formula & space group & case & method & remark & result & experiment \\
\hline
O & P42/mnm & at 4 GPa & TASK & - & largest single-site spin moment (m_max) 0.842 μB & - \\
PbMn2Cl6 & P-31m & +2% uniaxial strain along [0001] & DFT-HSE06 & - & largest single-site spin moment (m_max) 4.555 μB & - \\
O6 Ru1 Sr1 Te1 & P312 & - & HISS & - & largest single-site spin moment (m_max) 1.400 μB & - \\
Cr1 I6 K1 Rb2 & P-3m1 & - & PBEsol+SOC & - & largest single-site spin moment (m_max) 3.042 μB; maximum on-site orbital magnetic moment (absolute value) 0.080 μB & - \\
Ti2Hf2O7 & C2/m & - & MGGAC & - & largest single-site spin moment (m_max) 0.916 μB & - \\
Cr1 Fe1 O6 Sr4 & C2/m & uniaxial strain ε = +1.6% along [001] & vdW-DF2 & - & largest single-site spin moment (m_max) 3.257 μB & - \\
manganese ditelluride & Cmce & under biaxial strain of +0.8% in the (001) plane & DFT-HSE06 & - & largest single-site spin moment (m_max) 3.881 μB & unstrained MnTe2 (cubic, Pa-3): ordered moment = 5 μB (for Mn, 4.2 K) \\
Cu2 Mn2 Ni1 O6 & R3 & - & B1WC & - & largest single-site spin moment (m_max) 2.992 μB & - \\
Mg1 Ni2 O4 & I41/a & ferromagnetic (110) planes stacked antiferromagnetically & DFT (LDA) & - & largest single-site spin moment (m_max) 0.710 μB & - \\
Ca2 Mn1 O6 Sb1 & C2/m & applied [001]–[010] shear of +1.2% & AK13 & not the ground state & largest single-site spin moment (m_max) 3.794 μB & - \\
MoPt2Se4Te2 & Cm & - & DFT-HSE06 & - & largest single-site spin moment (m_max) 1.364 μB & - \\
Ca1 Mn1 O6 W1 & P312 & - & DSH & - & largest single-site spin moment (m_max) 3.253 μB & - \\
Ca1 Mn1 Sb2 & P4/nmm & - & LAK & - & largest single-site spin moment (m_max) 4.115 μB & - \\
vanadium(III) chloride & R-3 & - & r2SCAN+rVV10 & - & largest single-site spin moment (m_max) 1.869 μB & - \\
Ag2 Mn2 Ni1 O6 & R3 & at a pressure of 2 GPa & AM05 & - & largest single-site spin moment (m_max) 2.591 μB & - \\
VTe & Cmcm & +2% biaxial strain in the (001) plane, other dimensions held & DFT-PBEsol & - & largest single-site spin moment (m_max) 1.903 μB; E_strained − E_unstrained 9.688 meV per atom; avg. in-plane stress (+ = tension) 3.789 GPa & - \\
S8 V1 W3 & P-6m2 & - & HSE06+D3(BJ) & - & largest single-site spin moment (m_max) 1.118 μB & - \\
sodium hexafluoroiridate(IV) & P-31m & ε_biax = +1% in the (0001) plane, all other strains zero & r2SCAN+rVV10 & - & largest single-site spin moment (m_max) 0.601 μB & - \\
Cu3 Mn3 Se8 & R-3m & 120° magnetic order & DFT (LDA) & - & largest single-site spin moment (m_max) 2.179 μB; energy relative to the solution from a ferromagnetic initial guess 26.53 meV per Mn atom & - \\
MnF3 & C2/c & spins up-down-up-down & vdW-DF-cx+U & doubtful: it relaxed to a cell whose proportions differ from the given one's by over 8% & largest single-site spin moment (m_max) 3.828 μB; energy relative to the solution from a ferromagnetic initial guess 48.84 meV per Mn atom & MnF3 (monoclinic, C2/c): ordered moment = 4 μB (for Mn, neutron diffraction) \\
Mg1 Mn1 Se2 & P-4m2 & - & LDA (VWN) & - & largest single-site spin moment (m_max) 4.196 μB & - \\
C6H23N3NiO7S & P-1 & - & rVV10+U & - & largest single-site spin moment (m_max) 1.753 μB & - \\
Cl2 Cr1 F4 La1 & I4/mmm & ferromagnetic (001) planes stacked antiferromagnetically & PBE0 & - & largest single-site spin moment (m_max) 2.577 μB & - \\
Cs2LiCrH6 & P-3m1 & spins ferromagnetic & revTPSS & - & largest single-site spin moment (m_max) 2.928 μB & - \\
UTi2O6 & C2/m & - & PBEsol+U & - & largest single-site spin moment (m_max) 2.011 μB & - \\
Ba3 Ni1 O4 & R-3c & uniaxial strain ε = +1% along [0001] & DFT-PBEsol & - & largest single-site spin moment (m_max) 1.244 μB; E_strained − E_unstrained 0.381 meV per atom; uniaxial stress (tension positive) 0.832 GPa & - \\
MnC18N5H16O4 & P-1 & - & rVV10 & - & largest single-site spin moment (m_max) 3.193 μB & - \\
Mn3FeGe2F12 & C2 & on the lattice of Mn3FeSn2F12 & DFT-PBEsol & - & largest single-site spin moment (m_max) 4.256 μB & - \\
K4TiVF10 & C2/m & - & DFT-PBEsol & - & largest single-site spin moment (m_max) 1.711 μB & - \\
AgCoI4 & C2 & - & DFT-HSE06 & doubtful: the run may have ended in a false, metastable or unconverged electronic or spin state & largest single-site spin moment (m_max) 2.406 μB & - \\
I1 O1 Pu1 & P4/nmm & - & rVV10 & - & largest single-site spin moment (m_max) 4.366 μB & - \\
C1 Gd2 N2 O2 & P-3m1 & under biaxial strain of -0.8% in the (0001) plane & DFT-PBEsol & - & largest single-site spin moment (m_max) 6.779 μB; E_strained − E_unstrained 1.317 meV per atom; avg. in-plane stress (+ = tension) -1.692 GPa & - \\